the intermetallic Au2Cu2InSn (100) surface (I4mm, tetragonal) (8.0 Å thick film) was studied in DFT (PBE), where its DOS within ~0.2 eV of E_F equals 0.364 states/eV per atom. Within DFT (PBEsol), a (11-20) surface slab of intermetallic AlCu (roughly 10 Å in thickness, outermost Al sites occupied by In) is found to have a DOS within ~0.2 eV of E_F of 0.389 states/eV per atom. Within DFT-LDA, a two-dimensional structure of tantalum tin selenide TaSnSe4 (P2/m, monoclinic) (2 ML) is found to have a DOS within ~0.2 eV of E_F of 0.412 states/eV per atom. Within r2SCAN+rVV10, the (11-20) surface of PtNi2CuAl6 (P3m1) (4.1 Å film) (remark: doubtful) is found to have a DOS within ~0.2 eV of E_F of 0.533 states/eV per atom. the intermetallic Pd2In3 (0001) surface (P-3m1, trigonal) (16.9 Å thick film) was studied in DFT (PBE), where its DOS within ~0.2 eV of E_F equals 0.386 states/eV per atom. Within PW91, the (111) surface of delta-TiH2 (Fm-3m) (10.2 Å film) is found to have a DOS within ~0.2 eV of E_F of 0.751 states/eV per atom. Within DFT (PBE), the tungsten phosphide WP2 (C2/m, monoclinic) is found to have a DOS within ~0.2 eV of E_F of 0.297 states/eV per atom. The (001) face of iron antimonide FeSb2 (Pnnm, orthorhombic) (4.7 Å thick film) was studied in DFT (PBE) (remark: doubtful), where its DOS within ~0.2 eV of E_F equals 1.124 states/eV per atom. Pd2GeSi (P4/mmm) was studied in DFT (PBEsol), where its DOS within ~0.2 eV of E_F equals 0.521 states/eV per atom. Within r2SCAN meta-GGA, the (0001) face of copper hafnium phosphide Cu2HfP2 (P-3m1, trigonal) (18.2 Å thick film) is found to have a DOS within ~0.2 eV of E_F of 0.125 states/eV per atom. Within r2SCAN meta-GGA, the (010) face of platinum palladium silicide PtPdSi2 (Pmn21, orthorhombic) (11.1 Å thick film) is found to have a DOS within ~0.2 eV of E_F of 0.271 states/eV per atom. Within DFT (PBEsol), the intermetallic PtGa4 (110) surface (Ccce, orthorhombic) (5.0 Å thick film) (remark: doubtful) is found to have a DOS within ~0.2 eV of E_F of 0.382 states/eV per atom. the Zr2HfCN2 (10-10) surface (P-3m1, trigonal) (5.6 Å thick film) was studied in DFT (PBE), where its DOS within ~0.2 eV of E_F equals 0.562 states/eV per atom. HfTa2C3 (P-3m1) was studied in DFT (PBEsol), where its DOS within ~0.2 eV of E_F equals 0.273 states/eV per atom. Within r2SCAN meta-GGA, the intermetallic Fe2CoNi (001) surface (Cmcm, orthorhombic) (6.1 Å thick film) is found to have a DOS within ~0.2 eV of E_F of 0.540 states/eV per atom, a spin polarization near the Fermi level of -49.73 % and a maximum atom-resolved spin moment of 3.125 μB. Within WC, the (10-10) face of hafnium silicide HfSi (P63/mmc, hexagonal) (9.7 Å thick film) is found to have a DOS within ~0.2 eV of E_F of 0.318 states/eV per atom.